DFT results

orthorhombic HfO2 (space group Pca2_1), titanium-on-hafnium substitution adjacent to a carbon-on-oxygen substitution, charge +1, spin 1/2, on the O site with 3 Hf at a mean 2.10 Å, about C1 symmetry, nucleus: O with 3 Hf at 2.04 to 2.12 Å, 2.64 Å from the atom with the most spin / DFT-HSE06 (remark: this charge is never the stable one; the electron may be partly the host's own) / principal ¹⁷O hyperfine value (smallest in size) -7.52 MHz / principal ¹⁷O hyperfine value (middle in size) -7.71 MHz / principal ¹⁷O hyperfine value (largest in size) -19.5 MHz / core-polarization part of the isotropic ¹⁷O hyperfine coupling 3.02 MHz